Within PBE, w-BN is found to have a calculated E_gap of 5.17 eV. Experimentally, BN (phase not stated) has a band gap of 6.4 eV (300 K, indirect).